We ran DFT-r2SCAN on an O vacancy with added H near the interface of amorphous Al2O3 on bixbyite In2O3(001) (0.0 Å into the bixbyite In2O3 from interface 1) (remark: one site in one model; not checked against measurements) and found that its binding energy (positive if bound) relative to interstitial H 7.3 Å into the bixbyite In2O3 (Fermi level at the CBM of bixbyite In2O3) is 0.46 eV.